According to r2SCAN, Ag3Au3Zn10 (P-62m) has a perceptual lightness L* of 91, a CIE 1976 a* coordinate of 1, a CIELAB yellow-blue coordinate b* of 2 and a CIE 1976 a,b chroma of 2.
At the r2SCAN+U level, KCo(HCO2)3 (P6_322) shows a shortest H–C bond length of 1.10 angstrom, a shortest C–O bond length of 1.26 angstrom, a shortest Co–O bond length of 2.11 angstrom and a shortest K–O bond length of 2.83 angstrom.
At the r2SCAN level, LaInAl (Immm) shows an imaginary dielectric function ε2 (interband only) at 3 eV of 14 and an imaginary dielectric function ε2 (interband only) at 5 eV of 9.2.
At the r2SCAN level, CaRhSi (P2_1/c) shows a density of states at the Fermi level of 0.31 per eV per atom.
According to r2SCAN+SOC, Rb4TlBr5 (I4/m) has a spin splitting ΔEVB of 0.00 meV, a VB spin-splitting coefficient α of 0.00 eV Å, a spin splitting of the conduction band of 0.00 meV and a conduction-band spin-splitting coefficient α of 0.00 eV Å.
According to r2SCAN shifted to the HSE06 gap, Ag6W3O8(TeO3)4 (C2/c) has a RI (589 nm, ⊥ bc plane) of 2.20, a refractive index nb at 589 nm of 2.24 and an index of refraction for c-polarized light (589 nm) of 2.27.
At the r2SCAN level, LaHTe (P-6m2) shows a shear modulus of 44.4 GPa, a Young's modulus of elasticity of 108 GPa, a Poisson's ratio of 0.22, a ρ of 6.41 g cm⁻³, a bulk modulus of 63.6 GPa and a universal elastic anisotropy index of 0.02.
At the r2SCAN level, GdMgAg (P-62m) shows a ρ × λ (worst axis) of 40.4 ×10⁻¹⁶ Ω m².
At the r2SCAN level, LuPtP (P-6m2) shows an imaginary dielectric function ε2 (interband only) at 0.5 eV of 17, an imaginary dielectric function ε2 (interband only) at 0.75 eV of 23, an imaginary dielectric function ε2 (interband only) at 1 eV of 13, an imaginary dielectric function ε2 (interband only) at 1.25 eV of 4.3, an imaginary dielectric function ε2 (interband only) at 1.5 eV of 10 and an imaginary dielectric function ε2 (interband only) at 2 eV of 14.
At the r2SCAN+U level, Fe3B7O14 (Cc) shows a slope of Eg versus pressure of -8.9 meV/GPa, a computed volume deformation potential of the band gap aV of 1.25 eV, a computed derivative of the smallest direct gap with respect to ln V of 1.71 eV, a normalized volume derivative of the magnetic moment, (V/M)(dM/dV) of 0.04 and a bulk modulus of 141 GPa.
According to r2SCAN, La4Co2Pd (I-42d) has an unscreened Drude plasma frequency ħω_p of 1.48 eV, a minimum Drude plasma frequency over polarization directions of 1.26 eV, a lowest bulk plasmon energy of 10.33 eV, a Q_LSP (−ε′/ε″) at 633 nm of 0.14, a solar energy absorption of an opaque layer of 39 % and a visible light transmittance of a 10 nm film of 19 %.
According to r2SCAN, Cu2PdSnSe4 (I-42m) (remark: elastically unstable) has a ρ of 6.02 g cm⁻³.